HSE06 on r2SCAN geometries gives Al on Si's site at the Frank partial of interstitial type in Si (space group Fd-3m) (Burgers vector 1/3⟨111⟩, line along ⟨110⟩, fault plane (111), core structure: 5/7 ring, with every atom fourfold, one defect per 15.4 Å of line) (remark: the same calculation in r2SCAN missed its lab check) a dislocation binding energy of the defect with charge -1, positive if attractive of 0.69 eV.
HSE06 on r2SCAN geometries gives interstitial Cu at the Ga core of the 90° Shockley partial in AsGa (space group F-43m, #216) (Burgers vector 1/6⟨112⟩, line along ⟨110⟩, glide plane (111), core structure: glide set, with the double-period reconstruction, one defect per 16.0 Å of line) (remark: the same calculation in r2SCAN missed its lab check in Si; includes the potential of a charged line, which depends on the cell) a dislocation binding energy of the defect with charge +1, positive if attractive of 0.88 eV.